Computed values

crystal & symmetry & theory & result \\
\hline
Ba2BiMgO6 & Fm-3m & DFT (r2SCAN) & Ba-5d N(E$_F$) per eV per Ba atom 0.038; Bi-6s N(E$_F$) per eV per Bi atom 0.00; Bi-6p N(E$_F$) per eV per Bi atom 0.015; O-2p N(E$_F$) per eV per O atom 0.88 \\
Rh$_5$Al & Cmmm & DFT (r2SCAN) & Rh-4d N(E$_F$) per eV per Rh atom 1.18; Al-3p N(E$_F$) per eV per Al atom 0.14 \\
AgZn$_3$Al$_4$ & C2/m & DFT (r2SCAN) & Ag-4d N(E$_F$) per eV per Ag atom 0.054; Zn-3d N(E$_F$) per eV per Zn atom 0.012; Al-3p N(E$_F$) per eV per Al atom 0.28 \\
Ba$_6$Au$_5$Sn & Immm & DFT (r2SCAN) & Ba-5d N(E$_F$) per eV per Ba atom 0.90; Au-5d N(E$_F$) per eV per Au atom 0.053; Sn-5s N(E$_F$) per eV per Sn atom 0.029; Sn-5p N(E$_F$) per eV per Sn atom 0.61 \\
MgHfCo$_2$ & Fm$\bar{3}$m & DFT (r2SCAN) & Hf-5d N(E$_F$) per eV per Hf atom 0.40; Co-3d N(E$_F$) per eV per Co atom 0.27 \\
Y$_3$Co$_2$Ge$_7$ & Cmmm & DFT (r2SCAN) & Y-4d N(E$_F$) per eV per Y atom 0.46; Co-3d N(E$_F$) per eV per Co atom 0.98; Ge-4s N(E$_F$) per eV per Ge atom 0.053; Ge-4p N(E$_F$) per eV per Ge atom 0.28 \\
Zr4GeTe4 & C2/m & r2SCAN+rVV10 & Zr-4d N(E$_F$) per eV per Zr atom 0.76; Ge-4s N(E$_F$) per eV per Ge atom 0.005; Ge-4p N(E$_F$) per eV per Ge atom 0.035; Te-5s N(E$_F$) per eV per Te atom 0.004; Te-5p N(E$_F$) per eV per Te atom 0.098 \\
Ba$_2$AgSi & Amm2 & DFT (r2SCAN) & Ba-5d N(E$_F$) per eV per Ba atom 0.78; Ag-4d N(E$_F$) per eV per Ag atom 0.047; Si-3p N(E$_F$) per eV per Si atom 0.37 \\
Zr$_3$Ru$_2$Cu & P4/mmm & DFT (r2SCAN) & Zr-4d N(E$_F$) per eV per Zr atom 0.65; Ru-4d N(E$_F$) per eV per Ru atom 0.25; Cu-3d N(E$_F$) per eV per Cu atom 0.19 \\
BaPdAl & P2$_1$3 & DFT (r2SCAN) & Ba-5d N(E$_F$) per eV per Ba atom 0.63; Pd-4d N(E$_F$) per eV per Pd atom 0.17; Al-3p N(E$_F$) per eV per Al atom 0.87 \\
Sc3Sn7 & Cmmm & DFT (r2SCAN) & Sc-3d N(E$_F$) per eV per Sc atom 0.51; Sn-5s N(E$_F$) per eV per Sn atom 0.054; Sn-5p N(E$_F$) per eV per Sn atom 0.21 \\
Ti5NbRu6 & Immm & DFT (r2SCAN) & Ti-3d N(E$_F$) per eV per Ti atom 0.30; Nb-4d N(E$_F$) per eV per Nb atom 0.36; Ru-4d N(E$_F$) per eV per Ru atom 0.14 \\
Ca$_3$Ga$_4$Al$_7$ & C2/m & DFT (r2SCAN) & Ca-3d N(E$_F$) per eV per Ca atom 0.24; Ga-4s N(E$_F$) per eV per Ga atom 0.027; Ga-4p N(E$_F$) per eV per Ga atom 0.19; Al-3p N(E$_F$) per eV per Al atom 0.17 \\
Eu$_2$Pt$_2$O$_7$ & Fd$\bar{3}$m & DFT (r2SCAN) & Eu-5d N(E$_F$) per eV per Eu atom 0.014; Eu-4f N(E$_F$) per eV per Eu atom 1.74; Pt-5d N(E$_F$) per eV per Pt atom 0.26; O-2p N(E$_F$) per eV per O atom 0.13 \\
Ba$_3$Ru$_2$Sn$_7$ & Cmmm & DFT (r2SCAN) & Ba-5d N(E$_F$) per eV per Ba atom 0.48; Ru-4d N(E$_F$) per eV per Ru atom 0.86; Sn-5s N(E$_F$) per eV per Sn atom 0.046; Sn-5p N(E$_F$) per eV per Sn atom 0.45 \\
Cu$_4$BiP$_{10}$ & R3m & DFT (r2SCAN) & Cu-3d N(E$_F$) per eV per Cu atom 0.053; Bi-6s N(E$_F$) per eV per Bi atom 0.037; Bi-6p N(E$_F$) per eV per Bi atom 1.07; P-3p N(E$_F$) per eV per P atom 0.11 \\
In$_2$Sb$_3$ & R$\bar{3}$m & r2SCAN+rVV10 & In-5s N(E$_F$) per eV per In atom 0.16; In-5p N(E$_F$) per eV per In atom 0.21; Sb-5s N(E$_F$) per eV per Sb atom 0.042; Sb-5p N(E$_F$) per eV per Sb atom 0.33 \\
Sc4Nb2Al3C3 & C2/c & DFT (r2SCAN) & Sc-3d N(E$_F$) per eV per Sc atom 0.61; Nb-4d N(E$_F$) per eV per Nb atom 0.76; Al-3p N(E$_F$) per eV per Al atom 0.36; C-2p N(E$_F$) per eV per C atom 0.13 \\
alpha-MoB$_2$ & P6/mmm & DFT (r2SCAN) & Mo-4d N(E$_F$) per eV per Mo atom 1.09; B-2p N(E$_F$) per eV per B atom 0.15 \\
PtRhS$_4$ & C2/m & r2SCAN+rVV10 & Pt-5d N(E$_F$) per eV per Pt atom 0.11; Rh-4d N(E$_F$) per eV per Rh atom 0.37; S-3p N(E$_F$) per eV per S atom 0.26 \\
Zr$_3$Rh$_2$Ir & Cmmm & DFT (r2SCAN) & Zr-4d N(E$_F$) per eV per Zr atom 0.85; Rh-4d N(E$_F$) per eV per Rh atom 0.75; Ir-5d N(E$_F$) per eV per Ir atom 0.59 \\
Sr$_4$RhZn$_3$ & Pmm2 & DFT (r2SCAN) & Sr-4d N(E$_F$) per eV per Sr atom 0.66; Rh-4d N(E$_F$) per eV per Rh atom 0.32; Zn-3d N(E$_F$) per eV per Zn atom 0.007 \\
Hf2TiInN & P4/mmm & DFT (r2SCAN) & Hf-5d N(E$_F$) per eV per Hf atom 0.56; Ti-3d N(E$_F$) per eV per Ti atom 0.23; In-5s N(E$_F$) per eV per In atom 0.005; In-5p N(E$_F$) per eV per In atom 0.063; N-2p N(E$_F$) per eV per N atom 0.052 \\
BaCuVTe$_3$ & Cmcm & r2SCAN+rVV10 & Ba-5d N(E$_F$) per eV per Ba atom 0.066; Cu-3d N(E$_F$) per eV per Cu atom 0.21; V-3d N(E$_F$) per eV per V atom 1.57; Te-5s N(E$_F$) per eV per Te atom 0.005; Te-5p N(E$_F$) per eV per Te atom 0.28 \\